DFT results

## (2×1) reconstruction of clean Si(001), band of the antisymmetric Si-H stretch of SiH2 bonded to C and Ge (one mode per cell) at the reacting site after the step SiH3CH3(g) → SiH2CH3* + H* (at neighbouring atoms of two dimers in one row (bare Si and bare Ge)), 2.4 nm² cell
rev-vdW-DF2 results
remark: the product may have lower forms
harmonic normal-mode frequency: 2144 cm^-1

## 4H-silicon carbide, P<sub>Si</sub>–C<sub>i</sub>, 4H polytype, charge +1, Cs symmetry, local vibrational mode: the 3rd highest of 4, an asymmetric Si-C-Si stretch
RPBE at r²SCAN's lattice results
remark: the ground state's spin is unsure; may lie within the host's longitudinal optical band
mode frequency (harmonic): 988 cm^-1

## a-SiO<sub>2</sub> (4.1 OH/nm²), band of the C-H stretch of CH2 bonded to C and N (the lower in wavenumber of 2 such; one mode per cell) at the reacting site after the step O-H* + Hf(NEtMe)4 → O-Hf(NEtMe)3* + HNEtMe, 1.5 nm² cell
r²SCAN+rVV10 results
remark: such values missed their lab check in r2SCAN+rVV10; one small patch, and a learned potential made the glass; the product may have lower forms
harmonic normal-mode frequency: 2938 cm^-1
Morse estimate of the anharmonic vibrational wave number: 2805 cm^-1
harmonic frequency with H replaced by D: 2140 cm^-1

## ferroelectric orthorhombic hafnia, Si<sub>Hf</sub>–Si<sub>Hf</sub>, charge 0, C1 symmetry, local vibrational mode: the highest of 2 found about its light atoms, mostly of atoms other than the defect's Si and Si
HSE06 at r²SCAN's lattice results
remark: its lab check passed, but had no case like this
harmonic vibrational frequency (96-site supercell): 843 cm^-1

## hydroxylated α-Al<sub>2</sub>O<sub>3</sub>(0001) (15.3 bridging OH/nm²), band of the Mo-F stretch of F bonded to Mo (2 modes per cell) at the reacting site before the step O-MoF5* + H2O → O-MoF4(OH)* + HF (earlier: MoF6 binds at O-H and loses F as HF), 1.4 nm² cell
rev-vdW-DF2 results
remark: such values missed their lab check in r2SCAN+rVV10
intensity-weighted mean harmonic frequency: 665 cm^-1

## β-Si<sub>3</sub>N<sub>4</sub>(0001) covered with NH<sub>2</sub> (6.0 nm⁻²) and NH (6.0 nm⁻²), band of the twist of NH2 bonded to two Si (mixed with the Mo-N stretch of N bonded to Mo and Si; the higher in wavenumber of 2 such; one mode per cell) at the reacting site after the step N-MoF5* + NH3 → N-MoF4(NH2)* + HF (earlier: MoF6 binds at N-H and loses F as HF; one surface proton had also moved), 1.5 nm² cell
r²SCAN+rVV10 results
remark: such values missed their lab check in r2SCAN+rVV10; the product may have lower forms
harmonic normal-mode frequency: 1127 cm^-1

## cubic calcium fluoride, O<sub>F</sub>–H<sub>i</sub>, charge 0, C3v symmetry, local vibrational mode: the 2nd highest of 2, a bend or wag of H across its bond to O, 2-fold degenerate
HSE06 at r²SCAN's lattice results
mode frequency (harmonic): 797 cm^-1

## zincblende zinc selenide, H<sub>i</sub> center, charge +1, C3v symmetry, local vibrational mode: the highest of 2, mainly a stretch of Se-H
PBEsol at r²SCAN's lattice results
vibrational wavenumber in the harmonic approximation using a cell with 64 sites and a single k point: 2180 cm^-1